the aqueous oxidation of the Si-Ge bond of Si(GeH3)2(OH)-GeH3 (a cluster model of SiGe) by HO2⁻, 3 further explicit waters, etchant at 1 mol/L, multistep oxidation by r2SCAN-D4/SMD//B3LYP-D4 (remark: this method missed its lab check; ωB97M-V's barriers for Ge and SiGe are far above those from measured etch rates) => largest free energy barrier at 25 °C measured from the reactants or any preceding minimum 42.4 kJ mol⁻¹, log10 of the Eyring rate constant per bond (s⁻¹) at 25 °C and 1 M etchant 5.4
CH3CHCHCH2 on the (211) surface of iridium by RPBE//rev-vdW-DF2 (remark: the same calculation in rev-vdW-DF2 missed its lab check) => formation energy w.r.t. CH4(g) + H2(g) 2.66 eV
alpha-aluminum(III) oxide (space group #167), N dopant on an O site, charge +2, spin 1/2, about C1 symmetry, nucleus: O with 4 Al at 1.85 to 2.01 Å, 2.41 Å from the atom with the most spin by DD-PBE0 on HSE06 geometries => ¹⁷O hyperfine coupling (Axx + Ayy + Azz)/3 -16.5 MHz, ¹⁷O anisotropic hfi parameter (A∥ − a)/2 -13.4 MHz, ¹⁷O quadrupolar coupling constant CQ 2.31 MHz, site spin magnetisation (Voronoi-cell integration) 0.073 electrons
divanadium nitride (space group #162), vacancy-mediated migration of Co, substitutional on the V site, paired with a V vacancy, chemical potentials limited by the elemental phases or spontaneous vacancy formation, competing compounds neglected by RPBE on r2SCAN geometries (remark: the same calculation in r2SCAN missed its lab check; a lower path may be missing; diffusion in real samples may be far faster) => Ea for diffusion, equilibrium cv, V-rich 4.59 eV, Ea for diffusion, equilibrium cv, N-rich 3.32 eV
clean TiN(100), Si atom (in C3H7Cl2Si; bonded to C and 2 Cl, and to Ti of the surface) of reacted Si(nPr)Cl3 (split into C3H7Cl2Si (on Ti) and Cl (on Ti)), adsorption density 0.86 nm⁻² by PBEsol ΔSCF on r2SCAN+rVV10 geometries (remark: its lab check passed, but had no case like this; other products may be lower) => silicon 2p3/2 electron binding energy below the Fermi level after calibration against a single experimental peak 101.09 eV
amorphous In-Ga-Zn oxide (In:Ga:Zn = 1:2:1), O atom (bonded to 3 In and 1 Ga; 3.36 Å from the defect) at interstitial H (charge -1; as a hydroxyl; nearest metals Ga at 2.3 Å, In at 2.4 Å, Ga at 2.6 Å, Zn at 2.6 Å and In at 2.6 Å) by r²SCAN (remark: such values missed their lab check; a learned potential made the glass; metals trap two of the electrons, and in HSE06 such forms are almost never as stable as charge +1; includes a lasting rearrangement of the glass) => ¹⁷O NMR quadrupolar coupling parameter C_Q -2.73 MHz, EFG asymmetry parameter η 0.67
α-cristobalite SiO2(101) at a coverage of 4.9 NH2 nm⁻², band of the symmetric N-H stretch of weakly hydrogen-bonded NH2 bonded to Si (the lower in wavenumber of 2 such; 4 modes per cell) at the reacting site before the step N-H* + HfCl4 → N-HfCl3* + HCl, slab model with a cell area of 1.6 nm² by GGA-PBEsol (remark: such values missed their lab check in r2SCAN+rVV10; one of several forms of this termination) => ω_harm (intensity-weighted mean) 3250 cm⁻¹
monoclinic hafnium(IV) oxide, Ca dopant on a Hf site, overall spin moment 0 μB when the defect charge is 0, 1 μB when it is -1, metastable arrangement when it is -1 by HSE (remark: one charge is never the lowest (negative U); one vibration describes it poorly; from an extrapolated curve; such values missed their lab check) => dimensionless Huang–Rhys coupling constant S for the defect relaxing in charge state 0 from its charge -1 geometry 36